{"compound": "Ti6CN2O3", "space_group": "P-1, No. 2", "method": "r2SCAN+rVV10", "electronic DOS in a window of about ±0.4 eV centered on the Fermi energy [states/eV per atom]": 0.399}
{"compound": "Ca3AuIn3SiGe", "space_group": "P-6, No. 174", "method": "r2SCAN meta-GGA", "electronic DOS in a window of about ±0.4 eV centered on the Fermi energy [states/eV per atom]": 0.197, "mixing enthalpy with respect to P-62m Ca3AuIn3Ge2 and P-62m Ca3AuIn3Si2 [meV per atom]": 0.239}
{"compound": "Rh4Co5", "space_group": "I4/mmm, No. 139", "method": "r2SCAN+rVV10", "electronic DOS in a window of about ±0.4 eV centered on the Fermi energy [states/eV per atom]": 0.910, "spin polarization P close to the Fermi level [%]": -44.33, "max. atomic spin moment m_s [μB]": 2.143}
{"compound": "BaNi3Ge2", "space_group": "P63/mmc", "system": "neutral Ge-on-Ni antisite (12-fold site), 36-atom cell", "method": "r2SCAN+rVV10", "electronic DOS in a window of about ±0.4 eV centered on the Fermi energy [states/eV per atom]": 0.586}
{"compound": "Nb2VMo", "space_group": "F-43m", "system": "Zr substituting for V, 1 in 8", "method": "HSE06 hybrid DFT", "electronic DOS in a window of about ±0.4 eV centered on the Fermi energy [states/eV per atom]": 0.967}
{"compound": "RhSnPb", "space_group": "Ima2, No. 46", "method": "DFT-LDA", "electronic DOS in a window of about ±0.4 eV centered on the Fermi energy [states/eV per atom]": 0.495}
{"compound": "La2Zn4SnGe3", "space_group": "P-4m2", "system": "neutral Ge vacancy (5-fold site), 30-atom cell", "method": "r2SCAN+SOC", "electronic DOS in a window of about ±0.4 eV centered on the Fermi energy [states/eV per atom]": 0.276}
{"compound": "HfSeTe", "space_group": "Cm", "method": "r2SCAN+D3(BJ)", "remark": "doubtful: the average over energy may be far from the value at the Fermi level itself, and can even change the other way", "electronic DOS in a window of about ±0.4 eV centered on the Fermi energy [states/eV per atom]": 0.139}
{"compound": "SrNbIr2Al", "space_group": "I-4m2", "system": "Zr substituting for Nb, 1 in 5", "method": "SG4", "electronic DOS in a window of about ±0.4 eV centered on the Fermi energy [states/eV per atom]": 0.745}
{"compound": "Nb3Ru5B2", "space_group": "P4/mbm, No. 127", "system": "neutral B-site vacancy, 40-atom supercell", "method": "DFT (PBEsol)", "electronic DOS in a window of about ±0.4 eV centered on the Fermi energy [states/eV per atom]": 0.371}
{"compound": "TiAu4", "space_group": "C2/m", "system": "Ru substituting for Ti, 1 in 6", "method": "BEEF-vdW", "electronic DOS in a window of about ±0.4 eV centered on the Fermi energy [states/eV per atom]": 0.731, "net μ_spin per cell [μB]": 0.001, "max. atomic spin moment m_s [μB]": 0.001}
{"compound": "CoPtO4", "space_group": "I41md", "system": "Al substituting for Co, 1 in 4", "method": "r2SCAN meta-GGA", "electronic DOS in a window of about ±0.4 eV centered on the Fermi energy [states/eV per atom]": 0.404}
{"compound": "Rh6CuNiAl4", "space_group": "I4/mmm, No. 139", "method": "TM", "electronic DOS in a window of about ±0.4 eV centered on the Fermi energy [states/eV per atom]": 0.584, "spin polarization P close to the Fermi level [%]": -21.13, "max. atomic spin moment m_s [μB]": 1.026}
{"compound": "B2 TiCo", "method": "r2SCAN meta-GGA", "electronic DOS in a window of about ±0.4 eV centered on the Fermi energy [states/eV per atom]": 0.642, "spin polarization P close to the Fermi level [%]": 63.45, "max. atomic spin moment m_s [μB]": 1.389}
{"compound": "SrPt2Zn3", "space_group": "P6/mmm, No. 191", "method": "optB86b-vdW", "electronic DOS in a window of about ±0.4 eV centered on the Fermi energy [states/eV per atom]": 0.367}
{"compound": "Ti3Ag3S8", "space_group": "R-3m, No. 166", "method": "DFT (PBEsol)", "electronic DOS in a window of about ±0.4 eV centered on the Fermi energy [states/eV per atom]": 0.372}
{"compound": "ordered Ta0.25Nb0.75Ni4Al", "space_group": "P-43m, No. 215", "method": "BEEF-vdW", "electronic DOS in a window of about ±0.4 eV centered on the Fermi energy [states/eV per atom]": 0.910}
{"compound": "TiMoAlC", "space_group": "P6_3mc, No. 186", "system": "neutral C on the Al site, 32-atom supercell", "method": "optB88-vdW", "electronic DOS in a window of about ±0.4 eV centered on the Fermi energy [states/eV per atom]": 0.481}
{"compound": "Hf3ZrPd2", "space_group": "P4mm", "method": "DFT (PBEsol)", "electronic DOS in a window of about ±0.4 eV centered on the Fermi energy [states/eV per atom]": 0.663}
{"compound": "Ca2AgZn4Ge3", "space_group": "P-4m2, No. 115", "system": "neutral Ca-site vacancy, 30-atom supercell", "method": "BEEF-vdW", "electronic DOS in a window of about ±0.4 eV centered on the Fermi energy [states/eV per atom]": 0.303}
{"compound": "VMoN2", "space_group": "P-6m2, No. 187", "method": "HSE06 hybrid DFT", "electronic DOS in a window of about ±0.4 eV centered on the Fermi energy [states/eV per atom]": 0.374}
{"compound": "Au8In", "space_group": "I4/mmm", "method": "DFT-LDA", "electronic DOS in a window of about ±0.4 eV centered on the Fermi energy [states/eV per atom]": 0.315}
{"compound": "Sc5Ir6Sn", "space_group": "C2/m, No. 12", "method": "r2SCAN+SOC", "electronic DOS in a window of about ±0.4 eV centered on the Fermi energy [states/eV per atom]": 0.296}
{"compound": "Ca2S", "space_group": "R-3m", "method": "DFT (PBEsol)", "electronic DOS in a window of about ±0.4 eV centered on the Fermi energy [states/eV per atom]": 0.497}
{"compound": "LaRuRhAs2", "space_group": "I-4m2, No. 119", "system": "neutral Rh on the La site, 25-atom supercell", "method": "HSE06 hybrid DFT", "electronic DOS in a window of about ±0.4 eV centered on the Fermi energy [states/eV per atom]": 0.359}
{"compound": "Sc2PtPd", "space_group": "Fm-3m, No. 225", "system": "neutral Pd on the Sc site, 32-atom supercell", "method": "r2SCAN meta-GGA", "electronic DOS in a window of about ±0.4 eV centered on the Fermi energy [states/eV per atom]": 0.558}
{"compound": "Cu2GeTe3", "space_group": "Cm", "system": "Nb substituting for Ge, 1 in 5", "method": "SOGGA", "electronic DOS in a window of about ±0.4 eV centered on the Fermi energy [states/eV per atom]": 0.304}
{"compound": "PtNi4", "space_group": "I4/m, No. 87", "system": "neutral H in an interstitial position, 30-atom supercell", "method": "vdW-DF-C09", "electronic DOS in a window of about ±0.4 eV centered on the Fermi energy [states/eV per atom]": 1.489, "spin polarization P close to the Fermi level [%]": -52.41, "net μ_spin per cell [μB]": 16.44, "max. atomic spin moment m_s [μB]": 0.641}
{"compound": "HfSnS3Te", "space_group": "Cm", "system": "neutral S vacancy (site 6 of 6), 24-atom cell", "method": "r2SCAN+D3(BJ)", "electronic DOS in a window of about ±0.4 eV centered on the Fermi energy [states/eV per atom]": 0.289}
{"compound": "SrFeCr2O8", "space_group": "P-3, No. 147", "system": "substitutional F impurity at the O site (1-fold site), 1 in every 24 substituted", "method": "HSE06 hybrid DFT", "electronic DOS in a window of about ±0.4 eV centered on the Fermi energy [states/eV per atom]": 0.097, "spin polarization P close to the Fermi level [%]": -100, "net μ_spin per cell [μB]": 15, "max. atomic spin moment m_s [μB]": 4.079}
{"compound": "Be2Hf", "space_group": "P6/mmm, No. 191", "system": "substitutional Sc impurity at the Hf site, 1 in every 12 substituted", "method": "DFT (PBEsol)", "electronic DOS in a window of about ±0.4 eV centered on the Fermi energy [states/eV per atom]": 0.585}
{"compound": "Fe3Pt", "space_group": "Pm-3n, No. 223", "system": "substitutional Pd impurity at the Pt site, 1 in every 8 substituted", "method": "r2SCAN meta-GGA", "electronic DOS in a window of about ±0.4 eV centered on the Fermi energy [states/eV per atom]": 0.510, "spin polarization P close to the Fermi level [%]": -50.66, "net μ_spin per cell [μB]": 72.92, "max. atomic spin moment m_s [μB]": 2.957}